Within PET-OMat-S (machine-learned potential), Al$_4$Ti$_8$CN$_3$ (P$\bar{3}$m1, no. 164) ((10$\bar{1}$0) biaxial strain, ε$_∥$ = +1.5%, ε$_⊥$ = 0) is found to have a strain energy E$_s$ of 6.571 meV/atom and an average in-plane stress (tensile positive) of 5.003 GPa.
Within PET-OMat-S (machine-learned potential), CoFeB (Cm, no. 8) (-0.8% [010] uniaxial strain) is found to have a strain energy E$_s$ of 0.557 meV/atom and a uniaxial stress (tension positive) of -2.460 GPa.
NbZrPb$_2$O$_6$ (Fm$\bar{3}$m, no. 225) (strained +0.75% in shear between [110] and [001]) was studied in MACE-MPA-0 (machine-learned potential), where its strain energy E$_s$ equals -18.89 meV/atom and its shear stress τ equals 0.542 GPa.
Within DFT (PBEsol), SnSi9C2 (Cm) (-3% uniaxial strain along [010]) (remark: doubtful) is found to have a strain energy E$_s$ of 6.951 meV/atom.
Within PET-OMat-S+D3(BJ) (machine-learned potential), ordered Hf$_{0.75}$Zr$_{0.25}$S$_2$ (C2/m, no. 12) (+1.5% (100) biaxial strain) is found to have a strain energy E$_s$ of 4.821 meV/atom and an average in-plane stress (tensile positive) of 2.376 GPa.
Within MACE-MPA-0 (machine-learned potential), ZnNa$_2$SiO$_4$ (Pc, no. 7) (+2.4% (001) biaxial strain) is found to have a strain energy E$_s$ of 4.049 meV/atom and an average in-plane stress (tensile positive) of 2.092 GPa.
Ni$_2$Co$_2$Zr$_3$Sr$_3$ (Cm, no. 8) ((100) biaxial strain, ε$_∥$ = +1%, ε$_⊥$ = 0) was studied in PET-OMat-S (machine-learned potential), where its strain energy E$_s$ equals 1.361 meV/atom and its average in-plane stress (tensile positive) equals 0.865 GPa.
Ga$_3$AsSb$_2$ (I$\bar{4}$m2, no. 119) ((001) biaxial strain, ε$_∥$ = +4.5%, ε$_⊥$ = 0) was studied in DFT-LDA, where its strain energy E$_s$ equals 39.62 meV/atom and its average in-plane stress (tensile positive) equals 5.075 GPa.
Within SevenNet-0 (machine-learned potential), a 2D slab of SbNbC$_2$ (-1.2% in-plane uniaxial strain perpendicular to the shortest lattice vector) is found to have a strain energy E$_s$ of 0.758 meV/atom and a uniaxial stress as force per unit width (positive for tension) of -0.765 N/m.
SnInAg$_2$ (P3m1, no. 156) (+1.6% (0001) biaxial strain) was studied in PET-MAD-S 1.6 (machine-learned potential), where its strain energy E$_s$ equals 2.650 meV/atom and its average in-plane stress (tensile positive) equals 1.151 GPa.
Within r2SCAN0, MgCd$_2$Se$_3$ (P3m1, no. 156) (+3% [1$\bar{1}$00] uniaxial strain) (remark: doubtful: it includes the strain energy of another functional's geometry) is found to have a strain energy E$_s$ of 2.781 meV/atom.
Within r2SCAN meta-GGA, ordered Cd$_{0.5}$Hg$_{0.5}$Se$_{0.5}$Te$_{0.5}$ (P3m1, no. 156) (-1% (0001) biaxial strain) is found to have a strain energy E$_s$ of 1.508 meV/atom and an average in-plane stress (tensile positive) of -0.754 GPa.
Within PET-OMAD-S (machine-learned potential), hcp Fe (P63/mmc) (+1.5% uniaxial strain along [11-20]) is found to have a strain energy E$_s$ of 3.067 meV/atom and a uniaxial stress (tension positive) of 6.494 GPa.
Within DFT (PBE), AlGaScN$_3$ (Imm2, no. 44) (+1% (001) biaxial strain) is found to have a strain energy E$_s$ of 2.901 meV/atom and an average in-plane stress (tensile positive) of 4.728 GPa.
Within SevenNet-0 (machine-learned potential), a 2D slab of MnPTe$_3$ (+3% in-plane biaxial strain) is found to have a strain energy E$_s$ of 8.513 meV/atom and an avg. in-plane σ$_{2D}$ (tension > 0) of 1.078 N/m.
BiNbLi$_2$O$_6$ (R3, no. 146) (+3.6% (0001) biaxial strain) was studied in MACE-MPA-0 (machine-learned potential), where its strain energy E$_s$ equals 14.89 meV/atom and its average in-plane stress (tensile positive) equals 4.978 GPa.
B6AlSb7 (Cm) (-2.4% uniaxial strain along [100]) was studied in DFT (PBE), where its strain energy E$_s$ equals 5.019 meV/atom and its uniaxial stress (tension positive) equals -3.307 GPa.
Within rigid-ion Morse (force field), layered α-AlLiO$_2$ (-1.2% (0001) biaxial strain) is found to have a strain energy E$_s$ of 3.852 meV/atom and an average in-plane stress (tensile positive) of -6.610 GPa.
Within GFN1-xTB (tight binding), Sn3Ge4Si3 (R3m) (+5.4% shear strain between [1-100] and [0001]) is found to have a strain energy E$_s$ of 5.010 meV/atom and a shear stress τ of 1.133 GPa.
Within DFT-LDA, ordered Ge$_{0.5}$Si$_{0.5}$O$_2$ (Cmmm, no. 65) (+1.6% (001) biaxial strain) is found to have a strain energy E$_s$ of 6.299 meV/atom and an average in-plane stress (tensile positive) of 7.247 GPa.
Within SevenNet-0 (machine-learned potential), Sc4InN5 (R-3m) (+0.8% biaxial strain in the (0001) plane) is found to have a strain energy E$_s$ of 1.674 meV/atom and an average in-plane stress (tensile positive) of 2.864 GPa.
W$_6$BaO$_{18}$ (P6mm, no. 183) (+1.5% (0001) biaxial strain) was studied in PET-MAD-S 1.6 (machine-learned potential), where its strain energy E$_s$ equals 8.229 meV/atom and its average in-plane stress (tensile positive) equals 5.922 GPa.
Within r2SCAN meta-GGA, ordered GaTe$_{0.25}$Se$_{0.25}$S$_{0.5}$ (Fmm2, no. 42) (-0.5% [001] uniaxial strain) is found to have a strain energy E$_s$ of 0.108 meV/atom and a uniaxial stress (tension positive) of -0.131 GPa.
TiLa$_2$O$_5$ (Pnma, no. 62) (-1% [100] uniaxial strain) was studied in PET-OMat-S (machine-learned potential), where its strain energy E$_s$ equals 0.529 meV/atom and its uniaxial stress (tension positive) equals -1.082 GPa.